Computed values

We ran r²SCAN+SOC on orthorhombic In4GaP4Sb in Imm2 (under an applied pressure of 4.5 GPa) and found that its volume is 24.7 Å³ per atom. We ran HSE06 hybrid DFT on trigonal Mg2HgZn5Se8 in P3m1 and found that its density is 5.076 g/cm³, its mean distance to the nearest neighbour is 2.498 Å, its lattice constant a is 4.109 Å, its lattice constant c is 27.03 Å and its mean distance from the Se site to its 4 nearest neighbours is 2.524 Å.